Task: estimate the DD-PBE0 on HSE06 geometries result for Au replacing Ga in zinc blende GaAs (F-43m, no. 216) (charge +1, spin 3/2, about C3v symmetry, nucleus: Ga with 4 As at 2.45 to 2.46 Å, 4.03 Å from the atom with the most spin, mean of 6 alike) (remark: the ground state is unsure; the isotropic part lacks core polarization).
Answer: isotropic hyperfine parameter a(⁶⁹Ga) -7.75 MHz and ⁶⁹Ga anisotropic hyperfine parameter b (A∥ = a + 2b) 1.77 MHz

Q: What does DD-PBE0 on HSE06 geometries give for In on Ga's site next to Mn on Ga's site in wurtzite GaN (P63mc) (charge +1, spin 3/2, about C1 symmetry, nucleus: Ga with 4 N at 1.92 to 1.95 Å, 3.26 Å from the atom with the most spin) (remark: the isotropic part lacks core polarization)?
A: The isotropic hyperfine parameter a(⁶⁹Ga) is 26.2 MHz and the ⁶⁹Ga anisotropic hyperfine parameter b (A∥ = a + 2b) is 2.03 MHz.

Task: estimate the HSE06 result for a defect pair of N replacing O and Fe replacing Ga in beta-Ga2O3 (charge +1, spin 5/2, on the Ga site with 6 O at a mean 2.00 Å and the O site with 3 Ga at a mean 1.87 Å, about Cs symmetry, nucleus: Ga with 3 O at 1.83 to 1.86 Å and 1 N at 1.96 Å, 3.39 Å from the atom with the most spin, mean of 2 alike) (remark: the isotropic part lacks core polarization).
Answer: isotropic hyperfine parameter a(⁶⁹Ga) 2.81 MHz and ⁶⁹Ga anisotropic hyperfine parameter b (A∥ = a + 2b) 0.56 MHz